Computed values

When Li2FeTeO6 (space group #7) is calculated with r²SCAN, the volume per atom is 10.2 Å^3/atom.